## chromium cadmium indium fluoride (CrCdInF6) (space group #149)
DD-RSH-CAM results
total magnetic moment per atom: 0.33 μ_B/atom

## Mg3SnS2Te2 (space group #156), P = 6 GPa
GW (G₀W₀@HSE06) results
calculated VBM–CBM gap: 1.55 eV

## zincite (ZnO), +4.5% shear deformation between [0001] and [1-100]
PBEsol+D3 results
total energy per atom referenced to zero strain: 1.731 meV/atom
τ: 1.022 GPa

## magnesium zinc germanide (Mg3Zn5Ge4) (space group #215)
r2SCAN+D3(BJ)-ATM results
average DOS within approximately ±0.4 eV of the Fermi level: 0.117 states/eV per atom

## cesium zinc thallium fluoride (CsZnTlF4) (space group #107)
GW (G₀W₀@PBEsol) results
calculated VBM–CBM gap: 6.55 eV

## hafnium titanium telluride (Hf2TiTe6) (space group #164)
vdW-DF3-opt1 results
average volume per atom: 28.2 Å3/atom

## copper indium gallium oxide (Cu2InGaO4) (space group #58)
PBEsol results
remark: doubtful
εs: 10.0

## Ti6AlGaC2 (space group Fm-3m)
r2SCAN+rVV10 results
average DOS within approximately ±0.4 eV of the Fermi level: 0.639 states/eV per atom

## Cd4Hg2Se4TeS (space group #8)
Stillinger-Weber (force field) results
average volume per atom: 28.2 Å3/atom

## intermetallic Au2AgZn (space group #123)
PBEsol results
wavenumber of the lowest-lying optical phonon at the Brillouin zone centre (negative if imaginary): 64.80 cm-1

## CaZnMg2O4 (space group Pmm2)
PBEsol results
remark: doubtful: two programs disagree under PBEsol
εs: 36.8

## L21 MnCo2Sn, [110] axis strained uniaxially by +1.5%
HSE06 results
remark: doubtful
wavenumber of the lowest-lying optical phonon at the Brillouin zone centre (negative if imaginary): 147.2 cm-1